* RbNa2Mn3P3 (P4/nmm): r2SCAN heat of formation -0.7 eV atom⁻¹
* Pd5PtCu2 (P4/nmm): r2SCAN maximum magnetic moment on an individual atom 0.35 μB, saturation magnetisation μ_0M_s 0.16 T, spin polarization ratio at the Fermi energy (absolute value) 48 %, ferromagnetic stabilization energy relative to the lowest competing magnetic order 6 meV per magnetic atom